Formula & Symmetry & System & Theory & Remark & Result \\
\hline
Pd$_{5}$ZrAs & P4/mmm & - & PET-OMat-S (machine-learned potential) & - & lowest optical phonon at the zone centre (negative if imaginary) 98.30 cm⁻¹ \\
Sn$_{3}$Co$_{6}$V$_{2}$Ti & Immm & at 8 GPa & PET-OMat-S (machine-learned potential) & - & lowest optical phonon at the zone centre (negative if imaginary) 95.61 cm⁻¹ \\
Pb3Bi2Se6 & R-3m & - & r2SCAN+rVV10 & - & lowest optical phonon at the zone centre (negative if imaginary) 21.61 cm⁻¹ \\
KHF2 & R-3m & - & SevenNet-0 (machine-learned potential) & - & lowest optical phonon at the zone centre (negative if imaginary) 121.8 cm⁻¹ \\
Cd$_{2}$PbSeTe$_{2}$ & Cm & +1.5% uniaxial strain along [010], other dimensions held & DFT-PBEsol & - & lowest optical phonon at the zone centre (negative if imaginary) 23.25 cm⁻¹; mean electronic relative permittivity 8.638; long-wavelength refractive index (mean over directions) 2.939 \\
HfMgSiO$_{5}$ & C2/c & - & DFT-PBEsol & - & lowest optical phonon at the zone centre (negative if imaginary) -164.8 cm⁻¹; mean electronic relative permittivity 3.337; long-wavelength refractive index (mean over directions) 1.827 \\
PdSnS4 & C2/m & - & rVV10 & - & lowest optical phonon at the zone centre (negative if imaginary) 101.9 cm⁻¹ \\
CdCu$_{2}$GeS$_{3}$Se & Cm & - & DFT-HSE06 & - & lowest optical phonon at the zone centre (negative if imaginary) 59.05 cm⁻¹ \\
W$_{5}$AlTa$_{4}$ & P4/mmm & +1% biaxial strain in the (001) plane & DFT-r2SCAN & - & lowest optical phonon at the zone centre (negative if imaginary) 45.81 cm⁻¹ \\
In3GaSe4 & R3m & +1.6% uniaxial strain along [11-20] & rVV10 & - & lowest optical phonon at the zone centre (negative if imaginary) 17.88 cm⁻¹ \\
Sr$_{3}$SSe$_{2}$ & P-3m1 & +1% uniaxial strain along [1-100] & HISS & - & lowest optical phonon at the zone centre (negative if imaginary) 78.95 cm⁻¹ \\
ordered Mo$_{0.5}$W$_{1.5}$Ta & Amm2 & - & PET-MAD-S 1.6 (machine-learned potential) & - & lowest optical phonon at the zone centre (negative if imaginary) 107.5 cm⁻¹ \\
AgCa$_{2}$Ba & P4/mmm & - & DFT-HSE06 & - & lowest optical phonon at the zone centre (negative if imaginary) 41.67 cm⁻¹ \\
Cd5SSeTe3 & R3m & +1.6% uniaxial strain along [0001] & DFT-HSE06 & - & lowest optical phonon at the zone centre (negative if imaginary) 22.83 cm⁻¹ \\
tetragonal AgCuIn$_2$Te$_4$ & I$\bar{4}$2m & (001) plane strained biaxially by -2% & DFT-PBEsol & - & lowest optical phonon at the zone centre (negative if imaginary) 35.25 cm⁻¹ \\
Zn$_{2}$RuSc$_{2}$ & I4/mmm & - & DFT-PBEsol & - & lowest optical phonon at the zone centre (negative if imaginary) 111.5 cm⁻¹ \\
Mn$_{2}$CaP$_{2}$ & P-3m1 & - & DFT-HSE06 & doubtful & lowest optical phonon at the zone centre (negative if imaginary) 125.2 cm⁻¹ \\
tetragonal AgCsCl$_{2}$ & - & - & DFT-PBEsol & - & lowest optical phonon at the zone centre (negative if imaginary) 30.56 cm⁻¹ \\
MgNiCuZn & F-43m & at 7.5 GPa & PET-OMat-S (machine-learned potential) & - & lowest optical phonon at the zone centre (negative if imaginary) 152.7 cm⁻¹ \\
Rb$_{4}$NaNBr$_{2}$ & R-3m & - & MACE-MPA-0 (machine-learned potential) & doubtful: it relaxed to a cell whose proportions differ from the given one's by over 8% & lowest optical phonon at the zone centre (negative if imaginary) 35.22 cm⁻¹ \\
Pt2Mo-type Ni$_{2}$Mo & Immm & -4.5% biaxial strain in the (001) plane, other dimensions held & DFT-r2SCAN & - & lowest optical phonon at the zone centre (negative if imaginary) 189.4 cm⁻¹ \\
TiCu$_{2}$Ag$_{2}$Se$_{4}$ & I-42m & on the lattice of Ag2Cu2TiS4 & PBE0 & - & lowest optical phonon at the zone centre (negative if imaginary) 26.06 cm⁻¹ \\
LaTeO & I4/mmm & - & DFT-r2SCAN & - & lowest optical phonon at the zone centre (negative if imaginary) 48.34 cm⁻¹; mean lattice thermal conductivity at 300 K 5.864 W/(m K); lattice thermal conductivity across the c axis at 300 K 7.652 W/(m K); lattice thermal conductivity along the c axis at 300 K 2.286 W/(m K); mean lattice thermal conductivity at 300 K with a single isotope of each element 5.964 W/(m K) \\
SnPd$_{2}$Ag & P4mm & - & DFT-HSE06 & - & lowest optical phonon at the zone centre (negative if imaginary) 76.61 cm⁻¹ \\